First-principles data

compound & space group & functional & result \\
\hline
ScTe5 & Cm & r2SCAN+rVV10 & volume 30 Å³/atom \\
C12H11ClN4O2 & P-1 & r2SCAN+rVV10 & volume 10 Å³/atom \\
La12ZnSn3 & P4/mmm & r²SCAN & electrons per atom (filled shells, La 5d) 2.3; band centre from the Fermi level (filled shells, La 5d) -1.15 eV; electrons per atom (filled shells, La 4f) 0.1; band centre from the Fermi level (filled shells, La 4f) -0.85 eV; electrons per atom (filled shells, Zn 3d) 10; band centre from the Fermi level (filled shells, Zn 3d) -6.70 eV \\
Zr3MoRh2 & P4/mmm & r²SCAN & interband ε2 (0.5 eV) 73; interband ε2 (0.75 eV) 59; interband ε2 (1 eV) 47; interband ε2 (1.25 eV) 37; interband ε2 (1.5 eV) 28; interband ε2 (2 eV) 24 \\
MnTa2Se6 & C2/m & r2SCAN+rVV10 & plasma frequency 2.70 eV; rms Fermi velocity 3.91 ×10⁵ m/s; resistivity times mean free path 28.7 ×10⁻¹⁶ Ω m²; lowest plasma frequency 1.07 eV; highest plasma frequency 3.46 eV; resistivity times mean free path along best axis 19.3 ×10⁻¹⁶ Ω m² \\
Ca2MgP2 & Cmc2_1 & r²SCAN & electron density of states mass 0.56 m_e; effective density of conduction states at 300 K 1.1e+19 per cm³; distance to the next conduction band 0.94 eV; hole mass 1.0 m_e; hole density of states mass 1.7 m_e; effective density of valence states at 300 K 5.8e+19 per cm³ \\
Sc2Zr2BiSb & I4mm & r²SCAN & wavelength (dip in reflectance) 520 nm; reflectance (dip in reflectance) 37 % \\
KMn(CO3)F & P-6c2 & r2SCAN+U shifted to the HSE06 gap & onset of direct absorption at 1 per μm 6.23 eV; theoretical onset above band gap 0.92 eV; onset of direct absorption at 10 per μm 7.25 eV; direct absorption at 589 nm 0.00 per μm; efficiency of an ideal solar cell 0.5 μm thick by direct absorption 0.0 % \\